First-principles data

transition-state theory on r2SCAN+rVV10 run on clean TiN(100) surface, reaction LaCp3 → C15H14La* + H* (by C-H scission, on the surface's metal atoms; LaCp3 = tris(cyclopentadienyl)lanthanum) at a full inhibitor layer of butanethiol (bound by BuSH → C4H9S* + ½ H2; 5.6 per nm²), 1.78 nm² cell, gas at 10 Pa (remark: not checked against measurements; from a constrained structure, not a true saddle; other bonds change too; the final products' energy is unknown; the inhibitors move aside, over an unknown barrier; the reference layer relaxed to a lower form; with estimated vibrations) finished: log10 of the net turnover frequency in s⁻¹ at 150 °C, neglecting competing reactions = -71.6, log10 of the net turnover frequency in s⁻¹ at 250 °C, neglecting competing reactions = -58.1, log10 of the net turnover frequency in s⁻¹ at 350 °C, neglecting competing reactions = -49.0
transition-state theory on HSE06-D3(BJ)//r2SCAN+rVV10 run on OH-terminated monoclinic HfO2(-111) (2.3 terminal and 2.3 bridging OH nm⁻²), tetrakis(dimethylamido)hafnium adsorbed on a full inhibitor layer of aniline (bound by aniline + OH* → C6H6N* + H2O; 4.6 per nm²), 1.31 nm² cell (remark: not checked against measurements; with estimated vibrations) finished: log10(k_des/s⁻¹) for molecular desorption at 150 °C = 12.1